How well do first-principles methods describe LuCu2Si2 (I4/mmm)?

Lattice constant a. Calculations give 3.885 Å with r2SCAN and 3.864 Å with PBEsol. In the lab it is 3.907 Å (ThCr2Si2 type, powder, 300 K, X-ray diffraction).